Calculated properties

compound, system, method, remark, +1/0 trap level above the InP valence band edge [eV]
O vacancy with added H near the interface of Al2O3 on InP(001) terminated by In, "0.1 Å into the amorphous Al2O3 from interface 1, the upper cation-terminated (001) face of InP against Al2O3", HISS, one site in one model; includes a wider rearrangement of the stack; the same calculation in HSE06 missed its lab check, 1.64